RPBE//rev-vdW-DF2 predicts that an adsorbed H atom on the Si-terminated CoSi$_{2}$(111) surface precovered with 9.0 Cl atoms/nm² (1.12 nm² surface supercell) (remark: the same calculation in rev-vdW-DF2 missed its lab check on clean surfaces; the surface itself rearranges; may include a further rebuilding of the surface) has a formation energy referenced to gas-phase H$_{2}$ of -0.04 eV and an adsorption energy difference from the bare surface (positive if weaker) of 0.23 eV.